Computed values

crystal & space group & theory & remark & E_f [eV/atom] \\
\hline
CdIn2SiO6 & P-6m2 & PBEsol & doubtful: it includes the strain energy of another functional's geometry & -1.59 \\
MgSiP2 & #156 & PET-OMat-S (machine-learned potential) & - & -0.23 \\
In2PSb & P3m1 & PBE+D3(BJ) & - & -0.07 \\
Y2GaAl2N5 & #160 & LDA & - & -1.36 \\